double perovskite Ba2EuSbO6
functional: PBE
spin moment of Eu: 5.94 μB

EuTiO3 (Pm-3m)
functional: optB88-vdW
spin moment of Eu: 6.62 μB